{"compound": "(110)-oriented Ni2ZnSb surface", "space_group": "Fm-3m", "system": "treated as non-magnetic", "method": "r²SCAN", "electron work function [eV]": 4.55}
{"compound": "(11-23)-oriented Hf3Ru4In surface", "space_group": "R-3m", "method": "r²SCAN", "electron work function [eV]": 4.02}
{"compound": "YPd2Ga", "space_group": "Pnma", "system": "(201) surface", "method": "r²SCAN", "electron work function [eV]": 3.75}
{"compound": "ZrPd2Cu", "space_group": "Pmmn", "system": "(100) surface", "method": "r²SCAN", "electron work function [eV]": 4.22}
{"compound": "Sr4(CN2)N2", "space_group": "Pnma", "system": "(001) surface", "method": "r²SCAN", "electron work function [eV]": 2.14}
{"compound": "Fe3Pd8", "space_group": "C2/m", "system": "(20-5) surface", "method": "r²SCAN", "electron work function [eV]": 4.66}
{"compound": "(010)-oriented Mo2RuB2 surface", "space_group": "Pnnm", "method": "r²SCAN", "electron work function [eV]": 5.01}
{"compound": "(11-22)-oriented MgAu2Ga surface", "space_group": "P63/mmc", "method": "r²SCAN", "electron work function [eV]": 4.24}
{"compound": "(110)-oriented Mg2GeN2 surface", "space_group": "P42/mbc", "method": "r²SCAN", "electron work function [eV]": 4.17}
{"compound": "(331)-oriented B32 NaTl surface", "method": "r²SCAN", "electron work function [eV]": 2.93}
{"compound": "(114)-oriented ZrPd2Al5 surface", "space_group": "I4/mmm", "method": "r²SCAN", "electron work function [eV]": 4.53}
{"compound": "(10-14)-oriented ZnAl surface", "space_group": "R-3m", "method": "r²SCAN", "electron work function [eV]": 4.10}
{"compound": "(102)-oriented LaTiN2 surface", "space_group": "Pmmn", "method": "r²SCAN", "electron work function [eV]": 3.34}
{"compound": "(211)-oriented Sc2BiTe surface", "space_group": "Pbcm", "method": "r²SCAN", "electron work function [eV]": 2.85}
{"compound": "(0001)-oriented Bi2AsS surface", "space_group": "R-3m", "method": "r2SCAN+rVV10", "electron work function [eV]": 4.66}
{"compound": "(061)-oriented Ca2Au2Bi surface", "space_group": "Cmmm", "method": "r2SCAN+rVV10", "electron work function [eV]": 3.57}